Computed values

formula & space group & case & method & remark & result \\
\hline
Sr2MnO3Cl & P4/nmm & (100) surface, 9.6 Å film & HISS & - & maximum site-projected spin moment 3.524 μB \\
Cd$_{2}$AgCu$_{3}$Ge$_{2}$S$_{2}$Te$_{6}$ & P1 & - & MACE-MPA-0 (machine-learned potential) & - & compression modulus 43 GPa \\
wolframite-type NbScO$_{4}$(010) & P2/c & 5.7 Å thick film & r2SCAN+D3(BJ)-ATM & - & CBM depth below vacuum 3.73 eV \\
VNbLu$_{2}$O$_{8}$ & I$\bar{4}$m2 & - & r2SCAN meta-GGA & - & formation energy from the elements -3.31 eV/atom \\
La$_{2}$O(110) & P4/mmm & 12.8 Å thick film & r2SCAN meta-GGA & - & average nearest-neighbor distance 2.537 Å; vertical distance between the film's topmost and bottommost nuclei 10.63 Å; minimum interatomic distance 2.430 Å \\
Co$_{2}$RhHf$_{3}$ & P4/mmm & - & SevenNet-l3i5 (machine-learned potential) & - & compression modulus 167 GPa \\
GaCr$_{2}$C(11$\bar{2}$0) & R$\bar{3}$m & 5.7 Å thick film & r2SCAN meta-GGA & doubtful: it includes the strain energy of another functional's geometry & γ$_{surf}$ 1.93 J m⁻² \\
SrCu2Sn & P63/mmc & - & DFT (PBEsol) & - & compression modulus 55 GPa \\
YZn2Ge2 & Cmcm & - & PET-MAD-S 1.6 (machine-learned potential) & - & formation energy from the elements -0.42 eV/atom \\
MgAu2Bi & P4/mmm & - & PET-OMat-S (machine-learned potential) & - & lowest zone-center optical phonon frequency (negative if imaginary) 21.80 1/cm \\
Ta$_{2}$CaNaN$_{4}$ & P2/m & - & r2SCAN meta-GGA & - & average volume per atom 11.9 Å3/atom \\
K$_{3}$SiTe$_{3}$ & C2/m & - & HSE06 hybrid DFT & - & calculated maximum bandgap in the neighbourhood of the Fermi energy 2.635 eV; calculated occupied-unoccupied gap 2.635 eV \\
Pd$_{9}$Nb$_{2}$Sb & P4/mmm & - & r2SCAN meta-GGA & - & DOS near E$_{F}$ (about ±0.4 eV) 0.641 states/eV per atom \\
Ag$_{2}$Au$_{7}$ & P$\bar{3}$1m & neutral gold vacancy (next to 2 Ag and 10 Au), supercell of 27 atoms, under gold-rich conditions & DFT (PBEsol) & - & formation enthalpy 0.74 eV \\
Ga$_{3}$AgSr$_{2}$Ge$_{4}$ & P$\bar{4}$m2 & - & HSE06 hybrid DFT & - & DOS near E$_{F}$ (about ±0.4 eV) 0.256 states/eV per atom \\
Zn$_{4}$CdSe$_{3}$Te$_{2}$ & Imm2 & - & vdW-DF-C09 & doubtful: it includes the strain energy of another functional's geometry & formation energy from the elements -0.42 eV/atom \\